Calculated properties

According to RPBE//rev-vdW-DF2, the reaction CNH* → CN* + H* on Ru(10-11) (remark: not checked against measurements) has a reaction energy E_rxn, non-interacting separate adsorbates of -0.28 eV.
At the r2SCAN+rVV10 level, the reaction [C4H9S]* + GaCl3 → Cl* + [C4H9S]GaCl2* at a full inhibitor layer of butanethiol (bound by BuSH → C4H9S* + ½ H2; 5.9 per nm²), less one molecule per cell, on clean Mo(110) (in-plane cell area 1.54 nm²) (remark: not checked against measurements; other bonds change too) shows a reaction energy to the adsorbed products, relative to the separated reactants of -2.89 eV and an overall energy change of reaction from isolated reactants to isolated products of 0.50 eV.
According to r2SCAN+rVV10//rev-vdW-DF2, the reaction CHCHCHCHCH* + O* → CHCHCHCHC* + OH* on Ir(111) (remark: not checked against measurements) has a reaction energy E_rxn, non-interacting separate adsorbates of -0.11 eV.
According to rev-vdW-DF2//r2SCAN+rVV10, the reaction [C2H3O2]* + MoO2Cl2 → Cl* + [C2H3O2]MoO2Cl at a full inhibitor layer of acetic acid (bound by AcOH + OH* → C2H3O2* + H2O; 3.4 per nm²) on amorphous SiO2 surface with an OH density of 4.1 nm⁻² (in-plane cell area 1.45 nm²) (remark: not checked against measurements; one patch of a glass that a learned potential made; the by-product is still bonded; the slab has a lower form) has an energy of the byproduct-bound intermediate relative to the separated reactants of 0.39 eV.
At the r2SCAN+rVV10//rev-vdW-DF2 level, the reaction CHCHCHCHCHCO* + O* → CCHCHCHCHCO* + OH* on Rh(111) (remark: not checked against measurements; the slab's lower magnetic state isn't used) shows a reaction energy E_rxn, non-interacting separate adsorbates of -0.01 eV.
At the r2SCAN+rVV10//rev-vdW-DF2 level, CH2NH2(ads) → CHNH2(ads) + H(ads) on Si-terminated C54-phase TiSi2(111) (remark: not checked against measurements) shows a reaction energy E_rxn, non-interacting separate adsorbates of 0.31 eV.